{"formula": "monoclinic CsHS", "sg": "#11", "experiment": "CsHS (Pm-3m): formation enthalpy = -263.2 kJ/mol", "xc": "DFT (PBEsol)", "formation energy [eV/atom]": -0.8}
{"formula": "orthorhombic BaAgNiAl5", "sg": "#44", "xc": "BEEF-vdW", "formation energy [eV/atom]": -0.3}
{"formula": "trigonal Co3CuInSb", "sg": "#156", "xc": "RPA@PBEsol", "remark": "doubtful: it includes the strain energy of another functional's geometry", "formation energy [eV/atom]": 0.1}
{"formula": "monoclinic Al3Te4", "sg": "#12", "xc": "rMS-RPBEl", "remark": "doubtful: it includes the strain energy of another functional's geometry", "formation energy [eV/atom]": -0.3}
{"formula": "hexagonal Sr3Ca3As4P2", "sg": "#189", "xc": "MS-B86bl", "formation energy [eV/atom]": -1.1}
{"formula": "ZrMo3Se8", "sg": "R-3m", "xc": "HSE06 hybrid DFT", "remark": "doubtful: it includes the strain energy of another functional's geometry", "formation energy [eV/atom]": -0.6}
{"formula": "tetragonal K3InF6", "sg": "#87", "xc": "PBEsol+D3(BJ)", "formation energy [eV/atom]": -2.8}
{"formula": "orthorhombic CdHgZn2S4", "sg": "#40", "xc": "r2SCAN meta-GGA", "formation energy [eV/atom]": -0.7}
{"formula": "monoclinic LiCdCl3", "sg": "#12", "xc": "r2SCAN+rVV10", "remark": "doubtful: it includes the strain energy of another functional's geometry", "formation energy [eV/atom]": -1.6}
{"formula": "tetragonal MgAs2O6", "sg": "#113", "xc": "SCAN", "formation energy [eV/atom]": -1.7}
{"formula": "BaGa2B2O7", "sg": "R32", "xc": "SevenNet-l3i5 (machine-learned potential)", "formation energy [eV/atom]": -2.3}
{"formula": "rhombohedral YGaB2O6", "sg": "#148", "xc": "DFT-LDA", "remark": "doubtful: it includes the strain energy of another functional's geometry", "formation energy [eV/atom]": -2.9}
{"formula": "rhombohedral CdHgZn3O5", "sg": "#160", "xc": "r2SCAN meta-GGA", "formation energy [eV/atom]": -1.2}
{"formula": "CoFe7B4", "sg": "Amm2", "xc": "PET-OMat-S (machine-learned potential)", "formation energy [eV/atom]": -0.3}
{"formula": "orthorhombic BaLi4Se3", "sg": "#63", "xc": "r2SCAN meta-GGA", "formation energy [eV/atom]": -1.7}
{"formula": "Ir4As4Te3Se", "sg": "R3", "xc": "MACE-MPA-0 (machine-learned potential)", "formation energy [eV/atom]": -0.4}